{"compound": "SrZnIn", "space_group": "C2/m", "method": "BEEF-vdW", "average volume per atom [Å³/atom]": 28}